Computed values

HSE06 run on orthorhombic Ca₃ScNSb₂ in Immm, #71, uniaxially strained by +1% along [010] finished: calculated energy band gap = 0.39 eV
r2SCAN+D3(BJ) run on TiAs4 in Cmmm finished: ΔEf = -0.26 eV/atom